First-principles data

OsNiBa2O6 (P-3m1) by r²SCAN+U → shortest Os–O distance 1.92 angstrom, shortest Ni–O distance 2.03 angstrom, shortest Ba–O distance 2.83 angstrom
Ti2Ir3Pt3 (Pmmm) by DFT (r2SCAN) → 3d-projected local density of states at the Fermi level per eV per titanium atom 0.20, 5d-projected local density of states at the Fermi level per eV per iridium atom 0.56, 5d-projected local density of states at the Fermi level per eV per platinum atom 0.37